Calculated properties

amorphous InGaZnO4 of low density (4.75 g/cm³), O atom (bonded to 1 In, 1 Ga and 1 Zn; 3.80 Å from the defect) at an O vacancy holding two H (charge +2; as one H on metal and a hydroxyl; the missing O was bonded to 1 In and 3 Zn; nearest metals Zn at 1.9 Å, In at 1.9 Å, Zn at 2.0 Å, Zn at 3.1 Å and Zn at 3.2 Å)
functional: LAK on r2SCAN geometries
remark: such values missed their lab check; a learned potential made the glass
¹⁷O quadrupolar coupling constant C_Q: 3.94 MHz